DFT results

Calculations on the (010) surface of TiIr2 (Cmmm) (11.8 Å film) with r2SCAN yield a nearest-neighbor distance averaged over all atoms of 2.665 Å, a slab thickness d between the centres of the outermost atoms of 9.788 Å and a shortest interatomic distance of 2.634 Å.